Simulation summary

Within DFT (PBEsol), pyrochlore Nd₂Ir₂O₇ is found to have an E_f of -2.04 eV atom⁻¹.

Zn₃WO₆ in C2/c, No. 15 was studied in r2SCAN+rVV10, where its E_f equals -1.89 eV atom⁻¹.

Sc₂Hf₇N₁₀ in P-1, No. 2 was studied in DFT (r2SCAN), where its E_f equals -2.01 eV atom⁻¹.

AgRe₈Te₈Se₈Cl₃₁ in P1, No. 1 was studied in HSE06+D3, where its E_f equals -0.64 eV atom⁻¹.